First-principles data

Formula  Case  Method  Remark  ΔE_mix vs. isostructural 2D GeI₂ and 2D GeBr₂ [meV/atom]
Ge₂IBr₃  two-dimensional (2D) nanosheet  DFT-PBEsol  doubtful: the cell and its end members may not have kept one structure  3.176
Ge₄I₅Br₃  two-dimensional (2D) nanosheet  DFT-r2SCAN  doubtful: it includes the strain energy of another functional's geometry  3.741